- Cl transfer to the surface (WCl5* → WCl4* + Cl*) on the Si-terminated (112) slab of tetragonal WSi2 with a preadsorbed H layer of 7.2 atoms nm⁻², simulation cell of 1.24 nm² in the surface plane: rev-vdW-DF2 (remark: the surface itself rearranges; the layer rearranges into a higher form than its reference, and a lower one may exist) W-Cl distance in the transition state (breaking bond) 3.51 Å, magnitude of the transition state's imaginary frequency (rigid slab) 33 cm-1, net Bader charge on the adsorbate in the transition state -1.55 e, zero-point correction to the forward barrier -0.01 eV